Computed values

At the GW (G0W0 from PBEsol) level, tetragonal TlMgCsF4 (space group #107) shows a calculated smallest direct gap of 6.700 eV.
At the GW (G0W0 from HSE06) level, tetragonal MgBaK2P2 (space group #115) shows a calculated smallest direct gap of 1.557 eV.
At the evGW0@PBEsol level, tetragonal CdAgNaSiO4 (space group #82) shows a calculated smallest direct gap of 3.200 eV.
According to HSEsol, tetragonal SnAg2MgSe4 (space group #121) has a calculated smallest direct gap of 0.987 eV, a harmonic mean of the directional hole effective masses of 0.290 mₑ, a polycrystalline shear modulus in the Voigt-Reuss-Hill approximation of 14.33 GPa, a Young's modulus E in the Hill approximation of 39.41 GPa, an elastic tensor component C11 of 62.39 GPa and an elastic tensor component C12 of 47.97 GPa.
According to HSE06, Ga4P2AsSb (space group P3m1) has a calculated smallest direct gap of 0.293 eV.
According to DD-RSH-CAM, monoclinic Ta2YLaO8 (space group #3) (-1.2% (001) biaxial strain) has a calculated smallest direct gap of 7.126 eV.
At the r2SCAN level, monoclinic Cd2CaCs2Se4 (space group #12) shows a calculated smallest direct gap of 2.054 eV.
At the DD-RSH-CAM level, CsPdO6I (space group P312) shows a calculated smallest direct gap of 5.239 eV.
According to rSCAN, trigonal AlB2N3 (space group #156) has a calculated smallest direct gap of 4.890 eV.
At the TASK level, FrK3I4 (space group Cmmm) shows a calculated smallest direct gap of 6.918 eV.
At the PBEsol+D3(BJ) level, orthorhombic CuRbO2 (space group #63) (using the CsCuO2 cell parameters) shows a calculated smallest direct gap of 1.138 eV.
At the HSE06 level, rhombohedral Zn3Ca2O5 (space group #160) shows a calculated smallest direct gap of 2.900 eV.
At the HSE06 level, Pb3Sn2S3Se2 (space group R3m) shows a calculated smallest direct gap of 0.343 eV.
According to AM05, Al2B3N5 (space group I-4m2) (+2% biaxial strain in the (100) plane) has a calculated smallest direct gap of 2.996 eV.
According to r2SCAN, tetragonal CaCsSb (space group #129) has a calculated smallest direct gap of 2.244 eV.
At the HSE06 level, hexagonal AlScCO (space group #186) (+1.6% [1-100] uniaxial strain, lateral dimensions fixed) shows a calculated smallest direct gap of 3.385 eV.
According to r2SCAN, cubic perovskite potassium trifluorozincate (+3% (001) biaxial strain) has a calculated smallest direct gap of 6.201 eV.
At the HSE12 level, AlBN2 (space group Cm) (at 1.5 GPa) shows a calculated smallest direct gap of 5.209 eV.
At the HSE06 level, hexagonal PdCaO3 (space group #186) (using the BaPdO3 cell parameters) shows a calculated smallest direct gap of 3.633 eV.
At the HSE06 level, rhombohedral NbScCa2O6 (space group #148) shows a calculated smallest direct gap of 4.944 eV.
At the HSE06 level, hexagonal BaHOBr (space group #186) shows a calculated smallest direct gap of 5.849 eV.
At the HSE06 level, tetragonal ordered Hf0.75Zr0.25O2 (space group #115) (-2.25% biaxial (100) strain at constant perpendicular cell length) shows a calculated smallest direct gap of 6.069 eV.
At the DD-RSH-CAM level, rhombohedral BiCu2CsCl6 (space group #148) (at 1.5 GPa) shows a calculated smallest direct gap of 5.710 eV.
Measurements on BAs (F-43m) find a smallest direct gap of 4.12 eV (298 K, ellipsometry). According to DD-RSH-CAM, wurtzite boron arsenide (space group #186) has a calculated smallest direct gap of 2.978 eV.